crystal  theory  remark  formation energy when neutral (from O2 gas) [eV]
an adatom of O on free-standing monolayer WSe2 (2H) under 2% biaxial tension  r²SCAN+rVV10  the same atoms are lower as another defect; not checked against measurements  0.39